DFT results

At the HSE level, β-dichromium nitride (10-10) (P-31m) (8.2 Å film) shows a vacuum work function of 4.3 eV. As measured, Cr2N (P-31m) has a work function of 3.45 eV (film, ion-plasma coating, glow-discharge cleaned, contact potential difference). According to GGA-PBEsol, SnAu2Ba (11-20) (R-3m) (11.9 Å film) has a vacuum work function of 3.9 eV. At the GGA-PBEsol level, Ir5Cr (110) (P4/mmm) (7.6 Å film) shows a vacuum work function of 5.5 eV. According to r²SCAN+rVV10, Co2Mo2W (110) (I4mm) (10.9 Å film) has a vacuum work function of 5.1 eV. At the MVS level, Ga2AuMgBa (100) (Imm2) (8.9 Å film) shows a vacuum work function of 3.5 eV. At the LDA level, the (0001) surface of Fe6ZrGe4 (R-3m) (6.6 Å film) (remark: not the ground state) shows a vacuum work function of 5.0 eV. At the HSE level, W2Ti2CN (100) (I-4m2) (4.2 Å film) shows a vacuum work function of 3.9 eV. At the HSE level, S substituting for I (2-fold site) in a sheet of PdTeI2 (25% S) (remark: doubtful) shows a vacuum work function of 6.6 eV. According to LDA, GaCuV2 (010) (P2_1/m) (6.2 Å film) has a vacuum work function of 4.3 eV. At the vdW-DF level, the (110) surface of CoPt3 (Pmmm) (6.6 Å film) shows a vacuum work function of 5.4 eV. According to HSE, a (0001) film of RhPd (about 9 Å thick ({0001} on the underlying hexagonal axes), with Li for the outermost Pd) has a vacuum work function of 3.4 eV. According to GGA-PBEsol, Al2Cu3Au (001) (I4_1/amd) (5.7 Å film) (remark: doubtful) has a vacuum work function of 4.6 eV. According to r²SCAN, AlRhRuTi (110) (F-43m) (10.6 Å film) has a vacuum work function of 4.5 eV. At the HSE level, the (001) surface of FeRh2Al8 (Immm) (16.0 Å film) (remark: not the ground state) shows a vacuum work function of 4.6 eV. According to HSE12, AgMgF4 (001) (P2_1/c) (5.4 Å film) has a vacuum work function of 7.5 eV. At the WC level, the (100) surface of SrSnS2 (Pmn21) (6.2 Å film) (remark: doubtful) shows a vacuum work function of 3.4 eV. According to GGA-PBEsol, AgPd2Sc2 (100) (P4/mbm) (14.7 Å film) has a vacuum work function of 3.5 eV. At the HISS level, Sn4RhLa2 (010) (Amm2) (11.5 Å film) (remark: doubtful: the cell's symmetry or starting geometry may have kept it from a lower structure) shows a vacuum work function of 3.8 eV. At the r²SCAN level, Ti5Si (10-10) (R32) (8.6 Å film) shows a vacuum work function of 3.3 eV. At the HSE level, GaCuMn (10-10) (P-62m) (14.1 Å film) shows a vacuum work function of 4.3 eV. At the GGA-PBEsol level, Nb4Ti (100) (C2/m) (6.7 Å film) shows a vacuum work function of 3.8 eV. At the r²SCAN+rVV10 level, Al2Sc6O (111) (Fm-3m) (10.1 Å film) shows a vacuum work function of 3.9 eV. According to LDA, ZrYB4 (11-20) (P6/mmm) (9.6 Å film) has a vacuum work function of 3.3 eV. According to HSE, Zn2Au2Ti (001) (Cmcm) (8.6 Å film) has a vacuum work function of 4.4 eV. According to GGA-PBEsol, Zn4Cu2Mg (100) (I4/mmm) (9.5 Å film) (remark: doubtful) has a vacuum work function of 4.1 eV. At the HSE level, AuSrP (100) (I4_1md) (6.4 Å film) (remark: doubtful: this k-mesh is coarse for a metal) shows a vacuum work function of 3.5 eV. According to HISS, Zn3CuPt (001) (C2/c) (4.3 Å film) has a vacuum work function of 4.6 eV. At the r²SCAN+rVV10 level, GaCo4Mn3 (100) (I4/mmm) (4.0 Å film) shows a vacuum work function of 4.2 eV. According to LDA, Cu2CaBaSi2 (11-20) (P-3m1) (4.1 Å film) has a vacuum work function of 3.3 eV. At the r²SCAN+D3(BJ) level, RhTa2Zr2 (101) (I4/mmm) (13.0 Å film) shows a vacuum work function of 3.1 eV. According to r²SCAN, Cu5Pd6V (010) (Cmmm) (17.5 Å film) has a vacuum work function of 4.6 eV. According to r²SCAN, IrMn3 (111) (Pm-3m) (8.2 Å film) (remark: doubtful) has a vacuum work function of 4.1 eV.